First-principles data

CoCu in P63/mmc, no. 194
functional: BLYP
density of states within about 0.2 eV of the Fermi level: 0.963 states/eV per atom
mean Fermi velocity: 3.289 10⁵ m/s
spin polarisation near the Fermi level: -65.94 %
largest spin moment on one atom: 1.573 μB